According to r²SCAN, an In atom (bonded to 5 O; 3.41 Å from the defect) at an O vacancy holding one H (charge +1; as H on metal; the missing O was bonded to 2 Ga and 1 Zn; nearest metals Zn at 2.0 Å, Ga at 2.5 Å, Ga at 3.3 Å, In at 3.6 Å and In at 3.7 Å) in amorphous InGaZnO4 of low density (4.75 g/cm³) (remark: such values missed their lab check, which had only other elements; a learned potential made the glass; includes a lasting rearrangement of the glass) has a ¹¹⁵In C_Q of 256 MHz and an EFG asymmetry parameter η of 0.47.